Computed values

With r2SCAN ΔSCF on r2SCAN+rVV10 geometries, we obtain for an O atom (in C12H28HfO4; bonded to C and Hf; O-C 1.41 Å, O-Hf 1.94 Å) of reacted Hf(OiPr)4 (split into C9H21HfO3 (on O) and C3H7O (on Si)) on OH-terminated amorphous SiO2 (4.1 OH nm⁻²) (surface coverage 0.34 nm⁻²) (remark: its lab check passed, but had no case like this; one small patch, and a learned potential made the glass; the surface is metastable, as it has a lower form; other products may be lower) a core-level O 1s binding energy (from the vacuum level of the adsorbate-free surface, calibrated to one measured line) of 535.71 eV, a core-level O 1s binding-energy shift (relative to the substrate's own line) of -2.49 eV, an initial-state part of the O 1s shift (relative to the substrate's own line) of -1.84 eV and a final-state (screening) part of the O 1s shift (relative to the substrate's own line) of -0.65 eV.

Calculations on an In atom (bonded to 5 O; 3.47 Å from the defect) at interstitial H (charge +1; as a hydroxyl; nearest metals Zn at 2.3 Å, Ga at 2.5 Å, Ga at 2.6 Å, Zn at 2.7 Å and Ga at 3.1 Å) in In-Ga-Zn oxide (amorphous, 1:3:6 metal atomic ratio) with r²SCAN (remark: such values missed their lab check, which had only other elements; a learned potential made the glass) yield a quadrupole coupling C_Q of ¹¹⁵In of 251 MHz and a field-gradient asymmetry η of 0.27.

Calculations on interstitial Cl in Dy2O3 [Ia-3] (in the growth that favours it most, with chemical potentials relative to the elements of -1.25 eV for Cl) with r2SCAN with HSE06 band edges (remark: a lower state may be missing; the guest's 4f shell is frozen; not checked against measurements) yield a formation energy with Fermi level at valence band top (charge +1) of 2.36 eV.

Calculations on the Mg interstitial in orthorhombic Sb2Se3 with HSE yield a distance from the Mg atom to its nearest neighbour, Se (charge +2) of 2.53 Å.